Simulation summary

isolated neutral Hf–Hg diatomic system, pair energy minus the sum of the isolated-atom energies, lowest state found by scalar-relativistic PBE0 (remark: not checked against measurements) -> interaction energy (0.45 Å apart) 7611.6 eV, interaction energy (0.5 Å apart) 5349.7 eV, interaction energy (0.6 Å apart) 2716.7 eV, interaction energy (0.7 Å apart) 1494.3 eV, interaction energy (0.8 Å apart) 859.8 eV, interaction energy (0.9 Å apart) 511.6 eV